DFT results

At the r2SCAN+rVV10 level, a nonpolar o-phase (Pbcn) HfO2 (100) film with 6 layers of metal ions and vacuum on both sides (indices based on a 4.9 × 5.7 × 5.2 Å unit cell, +1.5% in-plane biaxial strain, no adsorbates) (remark: not checked against measurements) shows a σxx of the identically strained bulk (x ∥ 5.28 Å in-plane lattice vector, tensile > 0) of 3.22 GPa, an in-plane σ_bulk perpendicular to the 5.28 Å cell edge at the same strain (σ > 0 in tension) of 2.31 GPa, a σ12 magnitude for bulk material strained to match the film (axis 1 along the 5.28 Å cell edge, axis 2 in-plane) of 0.00 GPa, an in-plane surface stress τ in the direction of the 5.28 Å cell vector (positive in tension) of -4.41 N/m, a surface stress in the in-plane direction orthogonal to the 5.28 Å edge of the surface cell (positive values tensile) of -1.37 N/m and a magnitude of the surface shear stress along the 5.28 Å cell edge of 0.00 N/m.
According to r2SCAN+rVV10, a freestanding ZrO2 membrane with (100) faces and 8 cation layers, derived from the tetragonal P42/nmc polymorph (indices based on a 3.6 × 3.6 × 5.2 Å unit cell, +1.5% in-plane biaxial strain, no adsorbates) (remark: not checked against measurements) has a σxx of the identically strained bulk (x ∥ 5.28 Å in-plane lattice vector, tensile > 0) of 4.46 GPa, an in-plane σ_bulk perpendicular to the 5.28 Å cell edge at the same strain (σ > 0 in tension) of 3.76 GPa and a σ12 magnitude for bulk material strained to match the film (axis 1 along the 5.28 Å cell edge, axis 2 in-plane) of 0.04 GPa.